DFT results

ordered Sc0.5Ga0.5N [P4/mmm, No. 123] by SevenNet-0 (machine-learned potential) => energy of formation -1.03 eV/atom
ScTaAlAs (scandium tantalum aluminum arsenide) [Pm, No. 6] by DFT (PBE) => energy of formation -0.45 eV/atom
Al3PAsSb [P3m1, No. 156] by DFT (PBE) (remark: doubtful: it includes the strain energy of another functional's geometry) => energy of formation -0.37 eV/atom
chalcopyrite zinc tin diarsenide [I-42d, No. 122] by DFT (PBEsol) => energy of formation -0.15 eV/atom; vs expt.: formation enthalpy -58.6 kJ/mol
ordered ZnSe0.5Te0.5 [P3m1, No. 156] by r2SCAN meta-GGA (remark: doubtful: it includes the strain energy of another functional's geometry) => energy of formation -0.67 eV/atom
ZrNbN2 (zirconium niobium nitride) [P-6m2, No. 187] by PET-OMat-S (machine-learned potential) => energy of formation -1.41 eV/atom
Zr3CN [R32, No. 155] by DFT (PBEsol) => energy of formation -1.16 eV/atom
lanthanum scandium oxide (LaScO3) [P63/mmc, No. 194] by DFT (PBE) => energy of formation -3.46 eV/atom
AlLuYLaO6 [R3, No. 146], 1 + 1 superlattice by DFT (PBE) (remark: doubtful: it includes the strain energy of another functional's geometry) => energy of formation -3.21 eV/atom
ordered Cd0.5Zn0.25Hg0.25S0.5Se0.5 [R3m, No. 160], 1 + 1 superlattice by AM05 => energy of formation -0.50 eV/atom
Pt3Se4Te2, sheet by r2SCAN meta-GGA (remark: doubtful: it includes the strain energy of another functional's geometry) => energy of formation -0.39 eV/atom
LiAgTa2O6 [R-3], 2 + 2 superlattice by MACE-MPA-0 (machine-learned potential) => energy of formation -2.49 eV/atom
ordered In0.5Ga0.5AlO3 [Cm, No. 8], 1 + 1 superlattice by revPBE => energy of formation -2.13 eV/atom
2H-barium manganese trioxide [P63/mmc, No. 194] by DFT-LDA (remark: not the ground state; doubtful: it includes the strain energy of another functional's geometry) => energy of formation -2.70 eV/atom
marcasite-type osmium diphosphide by DFT (PBEsol) => energy of formation -0.59 eV/atom; vs expt.: formation enthalpy -33 kcal/mol (298 K)
PbSnSi2CGe3 [Pm, No. 6], 2 + 2 superlattice by r2SCAN meta-GGA => energy of formation 0.31 eV/atom